Computed values

At the ωB97M-V/SMD//B3LYP-D4 level, the aqueous cleavage of the Ge-N bond of Ge(OH)3-NHGeH3 (a cluster model of germanium oxynitride) by F⁻ (3 further explicit waters, etchant at 1 mol/L, associative path) (remark: this method missed its lab check; the change with temperature is unreliable) shows an activation free energy at 80 °C (largest rise from the reactants or any earlier minimum) of 62.1 kJ/mol and a log10 of the pseudo-first-order Eyring rate constant per bond in s⁻¹ at 80 °C and 1 mol/L etchant of 3.7.
According to ωB97M-V/SMD//B3LYP-D4, the aqueous cleavage of the B-N bond of B(OH)2-NHB(NH2)2 (a cluster model of boron nitride) by water (helped by H3PO4) (with 3 extra explicit water molecules and 1 M etchant, via an associative route) (remark: this method missed its lab check; the change with temperature is unreliable) has an activation free energy at 80 °C (largest rise from the reactants or any earlier minimum) of 51.5 kJ/mol, a log10 of the pseudo-first-order Eyring rate constant per bond in s⁻¹ at 80 °C and 1 mol/L etchant of 5.3, an activation free energy at 160 °C (largest rise from the reactants or any earlier minimum) of 68.5 kJ/mol and a log10 of the pseudo-first-order Eyring rate constant per bond in s⁻¹ at 160 °C and 1 mol/L etchant of 4.7.
According to ωB97M-V/SMD//B3LYP-D4, aqueous Si–N hydrolysis of the Si(NHSiH3)2F-NHSiH3 cluster model of SiN_x with water as the attacking species (associative pathway in pure water, 3 extra explicit H2O) (remark: this method missed its lab check; the change with temperature is unreliable; ωB97M-V's Si-N barriers are far below those from measured etch rates) has an activation free energy at 80 °C (largest rise from the reactants or any earlier minimum) of 79.2 kJ/mol, a log10 k (Eyring, per bond, k in s⁻¹, 80 °C, pure water) of 1.1, an activation free energy at 160 °C (largest rise from the reactants or any earlier minimum) of 94.9 kJ/mol and a log10 k (Eyring, per bond, k in s⁻¹, 160 °C, pure water) of 1.5.
At the ωB97M-V/SMD//B3LYP-D4 level, the Si-H cleavage reaction between the OH⁻ anion and SiGe in aqueous media (cluster model: Si(GeH3)3-H) (with 3 extra explicit water molecules and 1 M etchant, via an associative route) (remark: this method missed its lab check; the change with temperature is unreliable) shows an activation free energy at 80 °C (largest rise from the reactants or any earlier minimum) of 89.1 kJ/mol and a log10 of the pseudo-first-order Eyring rate constant per bond in s⁻¹ at 80 °C and 1 mol/L etchant of -0.3.
At the ωB97M-V/SMD//B3LYP-D4 level, the aqueous cleavage of the Si-Ge bond of Si(GeH3)2(OH)-GeH3 (a cluster model of SiGe) by F⁻ (3 further explicit waters, etchant at 1 mol/L, associative path) (remark: this method missed its lab check; the change with temperature is unreliable; ωB97M-V's barriers for Ge and SiGe are far above those from measured etch rates) shows an activation free energy at 80 °C (largest rise from the reactants or any earlier minimum) of 55.5 kJ/mol and a log10 of the pseudo-first-order Eyring rate constant per bond in s⁻¹ at 80 °C and 1 mol/L etchant of 4.7.
According to ωB97M-V/SMD//B3LYP-D4, the aqueous cleavage of the Si-Si bond of SiH2(OH)-SiH2F (a cluster model of silicon) by OH⁻ (3 further explicit waters, etchant at 1 mol/L, associative path) (remark: this method missed its lab check; the change with temperature is unreliable) has an activation free energy at 80 °C (largest rise from the reactants or any earlier minimum) of 44.8 kJ/mol and a log10 of the pseudo-first-order Eyring rate constant per bond in s⁻¹ at 80 °C and 1 mol/L etchant of 6.2.
At the ωB97M-V/SMD//B3LYP-D4 level, the aqueous-phase reaction of OH⁻ with SiH2(OH)-SiH3 (Si cluster model) that breaks the Si-Si bond (with 3 extra explicit water molecules and 1 M etchant, via an associative route) (remark: this method missed its lab check; the change with temperature is unreliable) shows an activation free energy at 80 °C (largest rise from the reactants or any earlier minimum) of 51.6 kJ/mol and a log10 of the pseudo-first-order Eyring rate constant per bond in s⁻¹ at 80 °C and 1 mol/L etchant of 5.2.
At the ωB97M-V/SMD//B3LYP-D4 level, Si-O bond breaking by HF(aq) plus H3O⁺(aq) in SiO2 modeled as a SiF3-OSi(OSiH3)3 cluster (3 additional explicit water molecules, 1 M preassociated etchant, associative pathway) (remark: this method missed its lab check; the change with temperature is unreliable) shows an activation free energy at 80 °C (largest rise from the reactants or any earlier minimum) of 58.7 kJ/mol and a log10 of the Eyring rate constant per bond (s⁻¹) at 80 °C and 1 M preassociated etchant of 4.2.
At the ωB97M-V/SMD//B3LYP-D4 level, the Ge-N bond-breaking reaction in wet etching of an oxidized germanium nitride surface (modeled as the cluster Ge(OH)3-NHGe(OH)3) by aqueous HCl (3 additional explicit water molecules, 1 M preassociated etchant, associative pathway) (remark: this method missed its lab check; the change with temperature is unreliable) shows an activation free energy at 80 °C (largest rise from the reactants or any earlier minimum) of 26.5 kJ/mol and a log10 of the Eyring rate constant per bond (s⁻¹) at 80 °C and 1 M preassociated etchant of 8.9.
At the ωB97M-V/SMD//B3LYP-D4 level, Si-N bond breaking by F⁻(aq) in SiCN modeled as a Si(NH2)3-N(CH3)SiH3 cluster (with 3 extra explicit water molecules and 1 M etchant, via an associative route) (remark: this method missed its lab check; the change with temperature is unreliable; ωB97M-V's Si-N barriers are far below those from measured etch rates) shows an activation free energy at 80 °C (largest rise from the reactants or any earlier minimum) of 92.1 kJ/mol and a log10 of the pseudo-first-order Eyring rate constant per bond in s⁻¹ at 80 °C and 1 mol/L etchant of -0.8.
At the ωB97M-V/SMD//B3LYP-D4 level, the Si–O bond-breaking step in the wet etching of SiO2 (modeled by the Si(OH)2F-OSi(OH)3 cluster) by CH3COOH(aq) (with 3 extra explicit water molecules and 1 M etchant, via an associative route) (remark: this method missed its lab check; the change with temperature is unreliable) shows an activation free energy at 80 °C (largest rise from the reactants or any earlier minimum) of 83.2 kJ/mol and a log10 of the pseudo-first-order Eyring rate constant per bond in s⁻¹ at 80 °C and 1 mol/L etchant of 0.6.
At the ωB97M-V/SMD//B3LYP-D4 level, Ge–Ge scission by F⁻ in aqueous media (germanium modeled as the GeH(GeH3)2–GeH3 cluster) (microsolvated by 3 additional H2O, c(etchant) = 1 mol/L, direct path without an adduct) (remark: this method missed its lab check; the change with temperature is unreliable; ωB97M-V's barriers for Ge and SiGe are far above those from measured etch rates) shows an activation free energy at 80 °C (largest rise from the reactants or any earlier minimum) of 169.2 kJ/mol and a log10 of the pseudo-first-order Eyring rate constant per bond in s⁻¹ at 80 °C and 1 mol/L etchant of -12.2.
At the ωB97M-V/SMD//B3LYP-D4 level, the aqueous cleavage of the Si-N bond of Si(OH)3-N(SiH3)2 (a cluster model of silicon nitride) by OH⁻ (3 further explicit waters, etchant at 1 mol/L, associative path) (remark: this method missed its lab check; the change with temperature is unreliable; ωB97M-V's Si-N barriers are far below those from measured etch rates) shows an activation free energy at 80 °C (largest rise from the reactants or any earlier minimum) of 69.3 kJ/mol and a log10 of the pseudo-first-order Eyring rate constant per bond in s⁻¹ at 80 °C and 1 mol/L etchant of 2.6.
According to ωB97M-V/SMD//B3LYP-D4, the aqueous cleavage of the Si-O bond of SiF3-OSi(OH)3 (a cluster model of SiO2) by OH⁻ with N(CH3)4⁺ (3 further explicit waters, etchant at 1 mol/L, its parts already together, associative path) (remark: this method missed its lab check; the change with temperature is unreliable) has an activation free energy at 80 °C (largest rise from the reactants or any earlier minimum) of 71.7 kJ/mol and a log10 of the Eyring rate constant per bond (s⁻¹) at 80 °C and 1 M preassociated etchant of 2.3.
At the ωB97M-V/SMD//B3LYP-D4 level, the aqueous cleavage of the Ti-N bond of Ti(OOH)(OH)2-NHTi(OH)3 (a cluster model of titanium nitride in peroxide) by H3PO4 (extra explicit waters: 3, etchant: 1 M, path: new group binds to the metal first) (remark: this method missed its lab check; the change with temperature is unreliable; the metal has fewer neighbors than in many solids, so may react far more easily than its film; the metal may hold too few waters; ωB97M-V's barriers on metals are below measured ones; forms with a further bridge, which can be much lower, were left out) shows an activation free energy at 80 °C (largest rise from the reactants or any earlier minimum) of 38.4 kJ/mol, a log10 of the pseudo-first-order Eyring rate constant per bond in s⁻¹ at 80 °C and 1 mol/L etchant of 7.2, an activation free energy at 160 °C (largest rise from the reactants or any earlier minimum) of 56.7 kJ/mol and a log10 of the pseudo-first-order Eyring rate constant per bond in s⁻¹ at 160 °C and 1 mol/L etchant of 6.1.
According to ωB97M-V/SMD//B3LYP-D4, the aqueous cleavage of the Si-O bond of Si(OH)2-O in the ring Si(OH)2O(Si(OH)2O) (a cluster model of strained SiO2) by HF2⁻ (with 3 extra explicit water molecules and 1 M etchant, via an associative route) (remark: this method missed its lab check; the change with temperature is unreliable) has an activation free energy at 80 °C (largest rise from the reactants or any earlier minimum) of 23.0 kJ/mol and a log10 of the pseudo-first-order Eyring rate constant per bond in s⁻¹ at 80 °C and 1 mol/L etchant of 9.5.
According to ωB97M-V/SMD//B3LYP-D4, the aqueous cleavage of the Si-O bond of Si(OH)F2-OSiH3 (a cluster model of SiO2) by NH2OH (by its O) (3 further explicit waters, etchant at 1 mol/L, associative path) (remark: this method missed its lab check; the change with temperature is unreliable) has a largest free energy barrier at 80 °C measured from the reactants or any preceding on- or off-pathway minimum of 69.8 kJ/mol and a log10 of the pseudo-first-order Eyring rate constant per bond in s⁻¹ at 80 °C and 1 mol/L etchant of 2.5.
At the ωB97M-V/SMD//B3LYP-D4 level, H3PO4-induced Ti–O bond scission in Ti(OH)3-OSi(OH)3 (a cluster representing titanium silicate) in water (extra explicit waters: 3, etchant: 1 M, path: new group binds to the metal first) (remark: this method missed its lab check; the change with temperature is unreliable; the metal has fewer neighbors than in many solids, so may react far more easily than its film; the metal may hold too few waters; ωB97M-V's barriers on metals are below measured ones; forms with a further bridge, which can be much lower, were left out) shows a largest free energy barrier at 80 °C measured from the reactants or any preceding on- or off-pathway minimum of 48.6 kJ/mol, a log10 of the pseudo-first-order Eyring rate constant per bond in s⁻¹ at 80 °C and 1 mol/L etchant of 5.7, a largest free energy barrier at 160 °C measured from the reactants or any preceding on- or off-pathway minimum of 48.9 kJ/mol and a log10 of the pseudo-first-order Eyring rate constant per bond in s⁻¹ at 160 °C and 1 mol/L etchant of 7.1.
At the ωB97M-V/SMD//B3LYP-D4 level, the aqueous oxidation of the Si-Si bond of Si(SiH3)F2-SiH3 (a cluster model of silicon) by H2O2 with NH3 (3 further explicit waters, etchant at 1 mol/L, its parts already together, multistep oxidation) (remark: this method missed its lab check; the change with temperature is unreliable) shows an activation free energy at 80 °C (largest rise from the reactants or any earlier minimum) of 33.8 kJ/mol and a log10 of the Eyring rate constant per bond (s⁻¹) at 80 °C and 1 M preassociated etchant of 7.9.
According to ωB97M-V/SMD//B3LYP-D4, the aqueous GeCl(OH)2-OGeH3 + HF reaction (Ge–O cleavage, GeO2 cluster model) (with 3 extra explicit water molecules and 1 M etchant, via an associative route) (remark: this method missed its lab check; the change with temperature is unreliable) has an activation free energy at 80 °C (largest rise from the reactants or any earlier minimum) of 43.3 kJ/mol and a log10 of the pseudo-first-order Eyring rate constant per bond in s⁻¹ at 80 °C and 1 mol/L etchant of 6.5.
According to ωB97M-V/SMD//B3LYP-D4, the aqueous cleavage of the Si-Si bond of Si(SiH3)(OH)2-SiH3 (a cluster model of silicon) by F⁻ (3 further explicit waters, etchant at 1 mol/L, associative path) (remark: this method missed its lab check; the change with temperature is unreliable) has an activation free energy at 80 °C (largest rise from the reactants or any earlier minimum) of 53.6 kJ/mol and a log10 of the pseudo-first-order Eyring rate constant per bond in s⁻¹ at 80 °C and 1 mol/L etchant of 4.9.
According to ωB97M-V/SMD//B3LYP-D4, the aqueous oxidation of the Si-Si bond of Si(SiH3)(SnH3)(OH)-SiH3 (a cluster model of SiGeSn) by HO2⁻ (multistep oxidation in 1 M etchant with 3 extra explicit solvent waters) (remark: this method missed its lab check; the change with temperature is unreliable; a lower path may exist) has an activation free energy at 80 °C (largest rise from the reactants or any earlier minimum) of 51.9 kJ/mol and a log10 of the pseudo-first-order Eyring rate constant per bond in s⁻¹ at 80 °C and 1 mol/L etchant of 5.2.
According to ωB97M-V/SMD//B3LYP-D4, the aqueous cleavage of the Si-C bond of Si(OH)2F-CH3 (a cluster model of a low-k organosilicate) by OH⁻ (3 further explicit waters, etchant at 1 mol/L, associative path) (remark: this method missed its lab check; the change with temperature is unreliable) has an activation free energy at 80 °C (largest rise from the reactants or any earlier minimum) of 136.2 kJ/mol and a log10 of the pseudo-first-order Eyring rate constant per bond in s⁻¹ at 80 °C and 1 mol/L etchant of -7.3.
At the ωB97M-V/SMD//B3LYP-D4 level, the aqueous GeCl3-OGeH3 + H3PO4 reaction (Ge–O cleavage, GeO2 cluster model) (with 3 extra explicit water molecules and 1 M etchant, via an associative route) (remark: this method missed its lab check; the change with temperature is unreliable) shows an activation free energy at 80 °C (largest rise from the reactants or any earlier minimum) of 70.4 kJ/mol, a log10 of the pseudo-first-order Eyring rate constant per bond in s⁻¹ at 80 °C and 1 mol/L etchant of 2.4, an activation free energy at 160 °C (largest rise from the reactants or any earlier minimum) of 88.7 kJ/mol and a log10 of the pseudo-first-order Eyring rate constant per bond in s⁻¹ at 160 °C and 1 mol/L etchant of 2.3.
According to ωB97M-V/SMD//B3LYP-D4, hydrolytic cleavage of the germanium–oxygen bond of the GeO2 model compound GeCl(OH)2-OGeH3 by H3O⁺ in aqueous acid (with 3 extra explicit water molecules and 1 M etchant, via an associative route) (remark: this method missed its lab check; the change with temperature is unreliable) has an activation free energy at 80 °C (largest rise from the reactants or any earlier minimum) of 64.2 kJ/mol, a log10 of the pseudo-first-order Eyring rate constant per bond in s⁻¹ at 80 °C and 1 mol/L etchant of 3.4, an activation free energy at 160 °C (largest rise from the reactants or any earlier minimum) of 81.3 kJ/mol and a log10 of the pseudo-first-order Eyring rate constant per bond in s⁻¹ at 160 °C and 1 mol/L etchant of 3.2.
According to ωB97M-V/SMD//B3LYP-D4, the aqueous cleavage of the Si-N bond of Si(NHSiH3)(NH2)2-NHSiH3 (a cluster model of silicon nitride) by HF2⁻ (3 further explicit waters, etchant at 1 mol/L, associative path) (remark: this method missed its lab check; the change with temperature is unreliable; probably overstates the barrier, as another protonated group would leave first; ωB97M-V's Si-N barriers are far below those from measured etch rates) has an activation free energy at 80 °C (largest rise from the reactants or any earlier minimum) of 66.3 kJ/mol and a log10 of the pseudo-first-order Eyring rate constant per bond in s⁻¹ at 80 °C and 1 mol/L etchant of 3.1.
According to ωB97M-V/SMD//B3LYP-D4, the Ge-H cleavage reaction between the OH⁻ anion and SiGe in aqueous media (cluster model: Ge(GeH3)2(SiH3)-H) (microsolvated by 3 additional H2O, c(etchant) = 1 mol/L, direct path without an adduct) (remark: this method missed its lab check; the change with temperature is unreliable; ωB97M-V's barriers for Ge and SiGe are far above those from measured etch rates) has an activation free energy at 80 °C (largest rise from the reactants or any earlier minimum) of 134.8 kJ/mol and a log10 of the pseudo-first-order Eyring rate constant per bond in s⁻¹ at 80 °C and 1 mol/L etchant of -7.1.
According to ωB97M-V/SMD//B3LYP-D4, the aqueous cleavage of the Si-Si bond of SiH2(OH)-SiH(SiH3)2 (a cluster model of silicon) by HF (3 further explicit waters, etchant at 1 mol/L, associative path) (remark: this method missed its lab check; the change with temperature is unreliable) has an activation free energy at 80 °C (largest rise from the reactants or any earlier minimum) of 74.7 kJ/mol and a log10 of the pseudo-first-order Eyring rate constant per bond in s⁻¹ at 80 °C and 1 mol/L etchant of 1.8.
According to ωB97M-V/SMD//B3LYP-D4, H3PO4-mediated aqueous Si–O bond hydrolysis in the SiF3-OSi(NH2)3 cluster model of SiO_xN_y (with 3 extra explicit water molecules and 1 M etchant, via an associative route) (remark: this method missed its lab check; the change with temperature is unreliable) has an activation free energy at 80 °C (largest rise from the reactants or any earlier minimum) of 34.0 kJ/mol, a log10 of the pseudo-first-order Eyring rate constant per bond in s⁻¹ at 80 °C and 1 mol/L etchant of 7.8, an activation free energy at 160 °C (largest rise from the reactants or any earlier minimum) of 42.0 kJ/mol and a log10 of the pseudo-first-order Eyring rate constant per bond in s⁻¹ at 160 °C and 1 mol/L etchant of 7.9.
According to ωB97M-V/SMD//B3LYP-D4, the aqueous cleavage of the Si-O bond of Si(OH)3-OH by NH2O⁻ (3 further explicit waters, etchant at 1 mol/L, associative path) (remark: this method missed its lab check; the change with temperature is unreliable) has an activation free energy at 80 °C (largest rise from the reactants or any earlier minimum) of 71.5 kJ/mol and a log10 of the pseudo-first-order Eyring rate constant per bond in s⁻¹ at 80 °C and 1 mol/L etchant of 2.3.
At the ωB97M-V/SMD//B3LYP-D4 level, the rupture of the SiF-Si backbond by HF2⁻ in an aqueous medium at a dimer of Si(100) modeled as a Si9 cage with H termination (with 3 extra explicit water molecules and 1 M etchant, via an associative route) (remark: this method missed its lab check; the change with temperature is unreliable; rough, as its top isn't a saddle; B3LYP-D4 and ωB97M-V disagree, so the saddle may be misplaced) shows an activation free energy at 80 °C (largest rise from the reactants or any earlier minimum) of 74.6 kJ/mol and a log10 of the pseudo-first-order Eyring rate constant per bond in s⁻¹ at 80 °C and 1 mol/L etchant of 1.8.
At the ωB97M-V/SMD//B3LYP-D4 level, the aqueous cleavage of the Si-O bond of SiF3-OSi(CH3)3 (a cluster model of a silylated oxide or low-k film) by HF (with 3 extra explicit water molecules and 1 M etchant, via an associative route) (remark: this method missed its lab check; the change with temperature is unreliable) shows an activation free energy at 80 °C (largest rise from the reactants or any earlier minimum) of 54.5 kJ/mol and a log10 of the pseudo-first-order Eyring rate constant per bond in s⁻¹ at 80 °C and 1 mol/L etchant of 4.8.